DFT results

Compound	Case	Functional	Remark	Result
bare m-ZrO$_{2}$($\bar{1}$11)	reaction Hf(NEtMe)4 → Hf(NEtMe)3* + NEtMe* (dissociative adsorption), periodic surface cell, 1.33 nm²	r2SCAN+rVV10	crowded by its periodic images	transition-state interatomic distance of the Hf–O bond made in the reaction 2.08 Å; transition-state interatomic distance of the N–Zr bond made in the reaction 2.22 Å; d(Hf–N) at the TS (bond cleaved) 3.56 Å; lower-bound estimate of the transition structure's imaginary frequency 83 cm-1
hydroxylated (101) surface of α-cristobalite SiO$_{2}$, 4.9 OH nm⁻², all single silanols	reaction O-Hf(NEt2)3* + H2O → O-Hf(NEt2)2(OH)* + HNEt2 (co-reactant's ligand exchange; following O-H* + Hf(NEt2)4 → O-Hf(NEt2)3* + HNEt2; the grafted Hf is bonded to one O and one OH of the surface), periodic surface cell, 1.63 nm²	r2SCAN+rVV10	-	transition-state interatomic distance of the Hf–O bond made in the reaction 3.19 Å; transition-state interatomic distance of the H–O bond made in the reaction 1.65 Å; transition-state interatomic distance of the H–N bond made in the reaction 1.76 Å; TS bond length of the shorter of the two O–H bonds that are cleaved 0.99 Å; transition-state interatomic distance of the O–H bond broken in the reaction, larger of two values 1.01 Å; d(Hf–N) at the TS (bond cleaved) 2.11 Å
bare monoclinic HfO2(-111)	reaction Hf(NMe2)4 → Hf(NMe2)3* + NMe2* (dissociative adsorption), 1.31 nm² cell	r2SCAN+rVV10	other bonds change too; the saddle covers only a later part of the step	transition-state interatomic distance of the Hf–O bond made in the reaction 2.10 Å; transition-state interatomic distance of the N–Hf bond made in the reaction 2.33 Å; d(Hf–N) at the TS (bond cleaved) 2.78 Å; lower-bound estimate of the transition structure's imaginary frequency 45 cm-1